{"compound": "Na₂IrF₆", "space_group": "P-31m, no. 162", "system": "at 5 GPa", "method": "LDA", "remark": "doubtful: it relaxed to a cell whose proportions differ from the given one's by over 8%", "volume [Å^3/atom]": 11}
{"compound": "Bi2AsTe", "space_group": "R-3m", "method": "GGA-PBEsol", "volume [Å^3/atom]": 29}